Computed values

With r²SCAN, we obtain for MgCoCuO3 in Pmn21 a mean Co–neighbor distance (4 nearest neighbors) of 2.032 Å.

With r²SCAN, we obtain for a neutral vacant Ni site in cubic strontium nickelate (SrNiO3) in Pm-3m, no. 221 (supercell of 40 atoms) a mean radial displacement of the defect's first coordination shell (positive outward) of 0.167 Å and a maximum atomic displacement in the host lattice of 0.167 Å.

Calculations on substitutional Rh on the Ti site in cubic In1 N1 Ti3 in Pm-3m, no. 221 (1/24 substitution) with r²SCAN yield a substitutional energy of 0.84 eV.

With PBEsol, we obtain for substitutional Pb on the Ti site (next to 6 N) in rhombohedral Al2 C1 N2 Ti5 in R-3m, no. 166 (1/20 substitution) an average DOS within approximately ±0.4 eV of the Fermi level of 0.447 states/eV per atom.

With PET-OMat-S (machine-learned potential), we obtain for Zr substituting for Ti in TiAl7 in P2/m (1 in 4) a substitutional energy of -0.05 eV.

With PBEsol, we obtain for substitutional S on the O site (site 1 of 3) in orthorhombic silicon(IV) oxide (SiO2) in Ama2, no. 40 (1/32 substitution) a substitutional energy of 3.65 eV.

With HSE06, we obtain for substitutional Mg on the In site in B1 indium mononitride (25% Mg doping) a calculated largest E_g near the Fermi energy of 1.192 eV and a calculated ε(lowest unoccupied) − ε(highest occupied) of 0.000 eV. Experiment gives undoped InN (P63mc) a band gap of 0.7 eV (approximate).

Calculations on tetragonal Fr2 H2 Pt1 in I4/mmm, no. 139 with HSE06 yield a calculated direct gap E_g,dir of 2.036 eV and a reciprocal of the direction-averaged inverse hole effective mass of 1.067 m_0.

With PET-OMat-S (machine-learned potential), we obtain for the (110) surface of Ta8Ni in I4/mmm (13.5 Å film) a surface energy σ of 2.52 J/m².

With PBEsol, we obtain for a neutral vacant Ni site (next to 4 Fe, 6 Ni and 2 Pt) in tetragonal Fe3 Ni7 Pt2 in P4/mmm, no. 123 (48-atom supercell, referenced to the pure elements) an E_form of 1.79 eV.

Calculations on rhombohedral Au1 Ba2 I1 O2 (11-20) in R-3m, no. 166 (10.8 Å thick layer) with BEEF-vdW yield an E_vac − E_CBM of 2.31 eV.

Calculations on orthorhombic Al1 Fe2 La1 O6 in Imm2, no. 44 with CHGNet 0.3.0 (machine-learned potential) yield a modulus of rigidity (Hill average) of 44.89 GPa, a Hill-averaged Young's modulus of 122.9 GPa, a polycrystalline Poisson's ratio ν (Hill average) of 0.369, a polycrystalline longitudinal elastic wave velocity v_l of 6.270 km s⁻¹, a transverse sound velocity v_t of the polycrystalline aggregate of 2.860 km s⁻¹ and an elastic Debye temperature θ_D of 427.7 K.